Computed values

We ran LDA on CsLiO (No. 194) and found that its formation energy is -1.51 eV per atom.
We ran PBEsol on RuBiFe2O6 (No. 146) (remark: doubtful) and found that its formation energy is -1.12 eV per atom.
When Cu3PSb (No. 25) is calculated with PBE+D3(BJ), the formation energy is 0.11 eV per atom.
We ran revPBE on RhCo3 (P-6m2) (remark: doubtful: it includes the strain energy of another functional's geometry) and found that its formation energy is 0.04 eV per atom.